Calculations on the S-O pair (S(O)–O(i)) in alpha-quartz silica (P3221) (charge +1, spin 1/2, about C1 symmetry, nucleus: O with 2 Si at 1.61 to 1.62 Å, 3.2 Å from the atom with the most spin) with PBEsol on HSE06 geometries yield an isotropic ¹⁷O hyperfine coupling a of -7.15 MHz, an axial ¹⁷O hyperfine coupling b (A∥ = a + 2b) of -2.48 MHz, a quadrupole coupling eQVzz/h of ¹⁷O of -5.05 MHz and a net spin on the atom (in its Voronoi cell) of 0.019 electrons.